hexagonal lanthanum(III) oxide, vacancy-F pair (VO–FO), charge -3, spin 1, on the O site with 6 La at a mean 2.73 Å and the O site with 4 La at a mean 2.39 Å, about C1 symmetry, nucleus: La with 6 O at 2.31 to 2.72 Å and 1 F at 2.95 Å, 3.83 Å from the atom with the most spin by DD-PBE0 on HSE06 geometries (remark: hardly checked against measurements for such a metal; the ground state is unsure; the orbital term is left out, and may be large; the isotropic part lacks core polarization) => isotropic ¹³⁹La hyperfine coupling a 114 MHz, axial ¹³⁹La hyperfine coupling b (A∥ = a + 2b) 12.6 MHz
ZrSiO4 (zirconium orthosilicate) (I41/amd), H-La pair (H(i)–La(Zr)), charge -1, spin 1/2, about C1 symmetry, nucleus: La with 8 O at 2.31 to 2.57 Å, part of the defect, 3.74 Å from the atom with the most spin by HSE06 hybrid DFT (remark: hardly checked against measurements for such a metal; this charge is never the stable one; the isotropic part lacks core polarization) => isotropic ¹³⁹La hyperfine coupling a -0.62 MHz, axial ¹³⁹La hyperfine coupling b (A∥ = a + 2b) 0.31 MHz